Calculated properties

According to DFT-r2SCAN, Ni2La2AsP (P-6m2) has a magnitude of the As quadrupole coupling constant of 25.5 MHz, a highest-frequency As NQR line of 12.8 MHz, a principal EFG component V_zz at the P site of -2.57 ×10²¹ V/m² and an EFG asymmetry parameter η at the P site of 0.00. At the DFT-r2SCAN level, Pd4Au3Zn (I4/mmm) shows a magnitude of the Zn quadrupole coupling constant of 1.97 MHz and a highest-frequency Zn NQR line of 0.590 MHz. According to DFT-r2SCAN, Y5Ru3Ga2 (I213) has a magnitude of the Ga quadrupole coupling constant of 39.0 MHz and a highest-frequency Ga NQR line of 19.5 MHz. According to r2SCAN+U, Mg14ZnNiO16 (Pmmm) has a magnitude of the Ni quadrupole coupling constant of 2.92 MHz and a highest-frequency Ni NQR line of 1.46 MHz. At the DFT-r2SCAN level, SrCuZrS3 (Cmcm) shows a magnitude of the Cu quadrupole coupling constant of 4.17 MHz, a highest-frequency Cu NQR line of 2.12 MHz, a principal EFG component V_zz at the Zr site of -4.23 ×10²¹ V/m², an EFG asymmetry parameter η at the Zr site of 0.52, a magnitude of the Zr quadrupole coupling constant of 18.0 MHz and a highest-frequency Zr NQR line of 5.16 MHz. According to DFT-r2SCAN, LaCuAs (P63/mmc) has a magnitude of the Cu quadrupole coupling constant of 18.1 MHz, a highest-frequency Cu NQR line of 9.03 MHz, a principal EFG component V_zz at the As site of -4.93 ×10²¹ V/m², an EFG asymmetry parameter η at the As site of 0.00, a magnitude of the As quadrupole coupling constant of 37.1 MHz and a highest-frequency As NQR line of 18.5 MHz. According to DFT-r2SCAN, the Ba-Pd-Cu-Al compound BaPdCuAl (R3m) has a magnitude of the Pd quadrupole coupling constant of 157 MHz, a highest-frequency Pd NQR line of 47.2 MHz, a principal EFG component V_zz at the Cu site of 6.30 ×10²¹ V/m², an EFG asymmetry parameter η at the Cu site of 0.00, a magnitude of the Cu quadrupole coupling constant of 33.5 MHz and a highest-frequency Cu NQR line of 16.8 MHz. At the DFT-r2SCAN level, the Ba-Au-In-Al compound Ba2Au6InAl (C2/m) shows a magnitude of the In quadrupole coupling constant of 195 MHz, a highest-frequency In NQR line of 30.9 MHz, a principal EFG component V_zz at the Al site of 2.43 ×10²¹ V/m², an EFG asymmetry parameter η at the Al site of 0.59, a magnitude of the Al quadrupole coupling constant of 8.62 MHz and a highest-frequency Al NQR line of 2.44 MHz. According to DFT-r2SCAN, Sc8P3Te3S (R-3m) has a magnitude of the S quadrupole coupling constant of 1.11 MHz and a highest-frequency S NQR line of 0.553 MHz. According to r2SCAN+U, BaSrCrO4 (P21/m) has a magnitude of the Sr quadrupole coupling constant of 46.3 MHz, a highest-frequency Sr NQR line of 7.59 MHz, a principal EFG component V_zz at the Cr site of -1.67 ×10²¹ V/m², an EFG asymmetry parameter η at the Cr site of 0.61, a magnitude of the Cr quadrupole coupling constant of 6.05 MHz and a highest-frequency Cr NQR line of 3.21 MHz. At the DFT-r2SCAN level, Sr2RuPdN (P4/mmm) shows a magnitude of the Ru quadrupole coupling constant of 248 MHz, a highest-frequency Ru NQR line of 74.4 MHz, a principal EFG component V_zz at the N site of -5.64 ×10²¹ V/m², an EFG asymmetry parameter η at the N site of 0.00, a magnitude of the N quadrupole coupling constant of 2.79 MHz and a highest-frequency N NQR line of 2.09 MHz. At the DFT-r2SCAN level, the Ca-Co-Ga compound CaCo2Ga2 (I4/mmm) shows a magnitude of the Co quadrupole coupling constant of 19.1 MHz, a highest-frequency Co NQR line of 4.08 MHz, a principal EFG component V_zz at the Ga site of 6.26 ×10²¹ V/m², an EFG asymmetry parameter η at the Ga site of 0.00, a magnitude of the Ga quadrupole coupling constant of 25.9 MHz and a highest-frequency Ga NQR line of 12.9 MHz. According to DFT-r2SCAN, the Sc-Ag-Al compound ScAgAl (P-62m) has a magnitude of the Al quadrupole coupling constant of 4.64 MHz and a highest-frequency Al NQR line of 1.24 MHz. According to DFT-r2SCAN, the Ca-La-Mg-Au compound CaLaMg2Au4 (R-3m) has a magnitude of the La quadrupole coupling constant of 34.8 MHz, a highest-frequency La NQR line of 7.45 MHz, a principal EFG component V_zz at the Mg site of 2.33 ×10²¹ V/m², an EFG asymmetry parameter η at the Mg site of 0.00, a magnitude of the Mg quadrupole coupling constant of 11.2 MHz and a highest-frequency Mg NQR line of 3.36 MHz. At the DFT-r2SCAN level, Ba6PtRu2O12Cl2 (P-3m1) shows a magnitude of the Cl quadrupole coupling constant of 0.785 MHz and a highest-frequency Cl NQR line of 0.393 MHz. At the DFT-r2SCAN level, GaCr2V2S8 (Imm2) shows a magnitude of the Cr quadrupole coupling constant of 5.05 MHz, a highest-frequency Cr NQR line of 2.60 MHz, a principal EFG component V_zz at the V site of 0.97 ×10²¹ V/m², an EFG asymmetry parameter η at the V site of 0.36, a magnitude of the V quadrupole coupling constant of 1.21 MHz and a highest-frequency V NQR line of 0.257 MHz.